Calculated properties

α-Al2O3 in R-3c, Tc substitutional on Al, charge +3, spin 1/2, about C1 symmetry, nucleus: Al with 6 O at 1.81 to 2.08 Å, 3.61 Å from the atom with the most spin
functional: HSE06 hybrid DFT
remark: the isotropic part lacks core polarization
principal ²⁷Al hyperfine coupling of smallest magnitude: 3.47 MHz
principal ²⁷Al hyperfine coupling of second-largest magnitude: 3.63 MHz
²⁷Al principal hyperfine constant A_ii (largest in magnitude): 7.25 MHz